DFT results

crystal; space group; case; method; remark; result; measured
cubic lanthanum yttrium aluminum oxide (LaY3Al4O12); Im-3m; -; MACE-MPA-0 (machine-learned potential); doubtful: the cell and its end members may not have kept one structure; mixing energy relative to LaAlO3 and YAlO3 in the Pm-3m structure 2.579 meV per atom; -
cubic zinc oxide; F-43m; -; DFT (PBE); -; "cell length a 4.619 Å; density ρ 5.484 g/cm³; mean nearest-neighbour distance 2.000 Å; mean nearest-neighbour (NN) distance of oxygen for a coordination number of 4 2.000 Å"; "a = 4.463 Å (zinc blende); ZnO (wurtzite, P63mc): density = 5.7 g/cm³ (300 K)"
orthorhombic InB2N3; Cmc21; -; DFT (PBE); doubtful: it includes the strain energy of another functional's geometry; mixing energy relative to InN and BN in the P63mc structure 282.1 meV per atom; -
RbGdS2; R-3m; (11-20) surface, 6.1 Å film; PET-OMat-S+D3(BJ) (machine-learned potential); -; specific surface energy 0.85 J/m²; -